formula & system & method & remark & work function of the uncoated surface [eV] \\
\hline
unmodified molybdenum (110) & ordered monolayer of the carboxylic acid C3H6O2 (R-COOH → RCOO* + ½ H2, R = ethyl), 3.58 molecules per nm², 1 per cell & BEEF-vdW on rev-vdW-DF2 geometries & not checked against measurements & 4.79 \\
unmodified copper (111) & ordered monolayer of the thiol C4H10S (R-SH → RS* + ½ H2, R = butyl), 4.55 molecules per nm², 1 per cell & r2SCAN+rVV10 on rev-vdW-DF2 geometries & not checked against measurements & 4.94 \\
unmodified tungsten (110) & ordered monolayer of the phosphonic acid C11H25O3P (R-PO(OH)2 → RPO3H* + ½ H2, R = undecyl), 4.72 molecules per nm², 1 per cell & optB88-vdW on rev-vdW-DF2 geometries & not checked against measurements; noisy by about 0.05 eV & 5.07 \\